DFT results

With HSE06, we obtain for Pd2PbBi in Cm (r2SCAN structure, axes c < a < b) a vF (Fermi-surface average) of 7.69 ×10⁵ m/s.
With DD-PBE0 on HSE06 geometries, we obtain for the complex formed by H at an interstitial site and F at an interstitial site in baddeleyite (ZrO₂) (charge +1, spin 1/2, about C1 symmetry, nucleus: Zr with 7 O at 2.05 to 2.28 Å, 4.29 Å from the atom with the most spin) an e²qQ/h (⁹¹Zr) of -27.6 MHz and a Voronoi spin population of the atom of 0.006 electrons.
With optB88-vdW//rev-vdW-DF2, we obtain for the reaction cyclo[C(C(C)(CH2))CHCHCCHCH]* + O* → cyclo[C(C(C)(CH))CHCHCCHCH]* + OH* on Ru(10-11) (remark: the same calculation in rev-vdW-DF2 missed its lab check) an activation barrier with respect to the separately adsorbed reactants of 1.80 eV.
With optB88-vdW//rev-vdW-DF2, we obtain for adsorbed CHCHCHCHCHCHO on Rh(111) (remark: the same calculation in rev-vdW-DF2 missed its lab check) a formation energy w.r.t. CH₄(g) + H₂O(g) + H₂(g) of 5.21 eV.
Calculations on YCo2Si2 in I4/mmm with HSE06 (remark: not checked against measurements) yield a specific Sharvin conductance, (001) plane of 0.618 ×10¹⁵ S/m², a specific Sharvin conductance, (100) plane of 0.381 ×10¹⁵ S/m², a specific Sharvin conductance, (110) plane of 0.365 ×10¹⁵ S/m², a specific Sharvin conductance, (101) plane of 0.425 ×10¹⁵ S/m², a specific Sharvin conductance, (111) plane of 0.392 ×10¹⁵ S/m² and a mean ballistic G/A, averaged over all planes of 0.467 ×10¹⁵ S/m².
Calculations on the reaction HfI4* → Hf vacancy + HfI4(g) at a top Hf atom (originally bonded to 5 F and 1 O) on a-HfO₂ with an areal fluorine density of 6.7×10¹⁴ cm⁻² (surface unit cell of 1.19 nm²) with rev-vdW-DF2//r²SCAN+rVV10 (remark: not checked against measurements; a state may be metastable; one patch of a glass that a learned potential made; the surface is metastable, as it has a lower form) yield an energy change on desorption of the etch product of 3.23 eV.
Calculations on a full inhibitor layer of p-toluidine (bound by toluidine → C7H8N* + ½ H2) on W (110), bare (surface cell area 1.48 nm², 2.0 molecules nm⁻²) with r²SCAN+rVV10 yield a maximum pinhole diameter after loss of the most weakly bound molecule of 5.7 Å, a fraction of surface area covered by the molecules' vdW spheres of 0.89, a largest opening diameter of 1.7 Å and a mean top-atom height of the adsorbed molecules above the surface of 3.0 Å.
Calculations on the reaction [C5H7O2]* + AlMe2(OiPr) → Me* + [C5H7O2]AlMe(OiPr)* (AlMe2(OiPr) = isopropoxodimethylaluminium) at a full inhibitor layer of acetylacetone (enol) (bound by Hacac + OH* → C5H7O2* + H2O; 3.6 per nm²) on a-Al₂O₃ slab with 7.2 surface OH per nm² (1.11 nm² surface unit cell) with rev-vdW-DF2//r²SCAN+rVV10 (remark: not checked against measurements; a product has no bond to the surface, and might desorb; one patch of a glass that a learned potential made; the slab has a lower form) yield a ΔE, separated reactants → adsorbed products of -2.27 eV.
Calculations on Ru1 Sn2 in #140 (r2SCAN lattice parameters and atomic positions) with LAK + Boltzmann transport with a constant mean free path (remark: not checked against measurements) yield a transverse orbital magnetoresistance Δρ/ρ at Bλ = 100 T nm (averaged over three axes) of 2.2 %, a transverse orbital magnetoresistance Δρ/ρ at Bλ = 1000 T nm (averaged over three axes) of 44 %, an orbital magnetoresistance with field parallel to current (average of three axes, B times mean free path = 100 T nm) of 2.0 % and an orbital magnetoresistance with field parallel to current (average of three axes, B times mean free path = 1000 T nm) of 27 %.
Calculations on the band of the O-H stretch of OH bonded to Hf (the highest in wavenumber of 3 such; one mode per cell) at the reacting site before the step Hf-O-H* + HfCl4 → Hf-O-HfCl3* + HCl (earlier: HfCl4 binds at O-H and loses Cl as HCl, then H2O replaces the grafted group's Cl with OH, releasing HCl (three times)) on α-cristobalite SiO₂(101) surface with 4.9 single silanol groups per nm² (1.6 nm² supercell) with rev-vdW-DF2 yield a mean internuclear distance r of the bonds taking part in the stretch of 0.964 Å.
Calculations on the aqueous cleavage of the Ge-H bond of Ge(SiH3)F2-H (a cluster model of SiGe) by OH⁻ (3 further explicit waters, etchant at 1 mol/L, associative path) with LC-ωPBE-D3(BJ)/SMD//B3LYP-D4 (remark: this method missed its lab check) yield a G_rel of the 1st intermediate (adduct, T = 25 °C, referenced to separated reactants) of -47.0 kJ/mol, a G_rel of intermediate 2 after bond scission and attachment of a new group to the center (25 °C, reference: separated reactants) of 85.3 kJ/mol, a free energy of the H-transfer transition state TS3 relative to the isolated reactants at 25 °C of 87.3 kJ/mol and a relative free energy of the product complex (PC) at 25 °C, with the sum of the isolated reactants set to zero of -67.7 kJ/mol.
Calculations on the etch step (*N)2(*NH)Si(OCH3) + HF(g) → (*N)2SiF(OCH3)···*NH2 (HF adding across the Si-N back bond (to *NH)) on NH₂/NH-terminated β-Si₃N₄(0001) (6.0 NH₂/nm², 6.0 NH/nm²) (1.50 nm² supercell) with RPBE//r²SCAN+rVV10 (remark: r2SCAN+rVV10 missed its lab check on barriers) yield a reaction barrier measured from the adsorbed initial state of 1.57 eV, a TS energy relative to isolated reactants of 1.13 eV and a reverse barrier of 0.30 eV.
Calculations on Co(CH₂CHCH)(CO)₃* dissociation into Co(CO)₃* and CH₂CHCH* on the Al/Co-terminated CoAl(110) surface with rev-vdW-DF2 (remark: this method missed its lab check; the program warned about an electronic state) yield a barrier height from the adsorbed reactant to the transition state of 0.03 eV.
With optB88-vdW//rev-vdW-DF2, we obtain for the reaction SiH* → H* + Si* on Si-terminated CoSi2(111) (remark: not checked against measurements) an energy change of the surface reaction, each species adsorbed on its own of 0.07 eV.
With PBEsol ΔSCF on r²SCAN+rVV10 geometries, we obtain for a surface Ir atom (bonded to 9 Ir, and to Mg of the adsorbate; level with the adsorbate-free surface's top heavy atom; one of 2 alike) beside intact adsorbed MgCp2 on bare (111)-oriented iridium surface (adsorbed at a surface density of 0.98 × 10¹⁴ per cm²) (remark: its lab check passed, but had no case like this; partly dissociated, with a bond stretched by over 18%) a BE(Ir 4f7/2) relative to the Fermi edge with single-line experimental calibration of 60.28 eV and a ΔBE(Ir 4f7/2) vs. the substrate peak of -0.53 eV.
Calculations on CO₂ on hydroxylated wz-ZnO(101̄0) (3.0 terminal OH, 3.0 bridging OH, 3.0 H₂O per nm²) (intact molecule, surface coverage 0.75 nm^-2) with r²SCAN+rVV10 (remark: at best metastable, as a reacted form is lower in r2SCAN+rVV10) yield a substrate deformation energy E_def,sub of 0.01 eV, a molecular deformation energy on adsorption of 0.00 eV, an interaction energy of the deformed adsorbate and surface of -0.40 eV, an adsorption energy contribution from nonlocal vdW correlation of -0.17 eV, a ZPE change on adsorption of 0.02 eV and a highest-frequency harmonic mode of the adsorbate of 2404 1/cm.